Simulation summary

[RPBE//rev-vdW-DF2] MoO2(acac)2* → MoO(acac)2* + O* on Mo(110) with 24.0 B/nm² preadsorbed, 1.75 nm² cell, acac: acetylacetonate (remark: the barrier may be too high, as the path starts above the reactants' lowest state; the search may have missed a lower arrangement of the layer): transition-state energy relative to the gas-phase reactant = 0.31 eV
[RPBE//r2SCAN+rVV10] amorphous Si3N4 with 4.3 NH2 and 4.3 NH per nm², etch step (*N)2(*NH)SiF + HF(g) + H2O(g) → (*N)2SiF2 + *NH2 + H2O(g) (HF breaking the Si-N back bond (to *NH), with H2O as the proton's relay), at the Si that starts bonded to F at 1.61, N at 1.70, N at 1.78 and N at 1.82 Å, whose 1.70 Å bond breaks, 1.16 nm² cell (remark: not checked against measurements; its edge-sharing tetrahedra may be unusually reactive; one patch of a glass that a learned potential made; one site of one small amorphous model; the surface is metastable, as it has a lower form): reaction energy from separated reactants to separated products = 1.63 eV